DFT results

## HfTa3Si2Ge2 in Pm
r²SCAN results
average of the 7 shortest interatomic distances from the Ta site: 2.691 Å